According to r²SCAN+rVV10, K3BAs2 [No. 15] has a hole mass along an axis tilted 10° from [10−1] of 0.84 m₀, a m*_h,b of 1.5 m₀ and a hole mass along an axis tilted 12° from [101] of 2.2 m₀.

At the r2SCAN meta-GGA level, K2Mo2O5(SeO3)2 [No. 62] shows a volume per atom of 15.0 Å³/atom.

According to r2SCAN meta-GGA, Na3AgGe [No. 63] has a volume per atom of 23.3 Å³/atom.

According to r2SCAN meta-GGA, GdNi2B2C [No. 139] has a plasma frequency ω_p of 4.67 eV, an rms electron group velocity at E_F of 4.75 ×10⁵ m/s, a ρ_0 × λ of 11.4 ×10⁻¹⁶ Ω m², a minimum plasma frequency of 4.08 eV, a max. plasma freq. of 4.94 eV and a best-axis ρλ of 10.5 ×10⁻¹⁶ Ω m².

According to r²SCAN+U, K3Cr(AsO4)2 [No. 164] has an effective mass of conduction electrons within the a–b plane of 1.6 m₀.

At the r²SCAN+U level, Ba3Mn2TiO9 [No. 194] shows a volume per atom of 12.7 Å³/atom.

At the r2SCAN meta-GGA level, MgZrCu2 [Fm-3m] shows a reflectivity for light of wavelength 450 nm of 46 %, a reflectivity for light of wavelength 550 nm of 45 %, a reflectivity for light of wavelength 633 nm of 46 % and a reflectivity for light of wavelength 650 nm of 47 %.

According to r2SCAN meta-GGA, LiAm2O3 [No. 71] has an Am spin moment magnitude (with SOC) of 5.55 Bohr magnetons and a total spin magnetic moment with spin-orbit coupling of 12.68 μB per formula unit.